Simulation summary

Within r²SCAN+rVV10, the reaction Ge2H6(g) → Ge2H5* + H* (dissociative adsorption) at facing atoms of two dimer rows (bare Si and bare Si) on (2×1) Si(001) at zero adsorbate coverage (simulation box cross-sectional area: 2.36 nm2) (remark: a state with two lone dangling bonds may have a lower, spin-polarized form) is found to have a length of the new Ge-Si bond in the product of 2.38 Å and a length of the new H-Si bond in the product of 1.49 Å.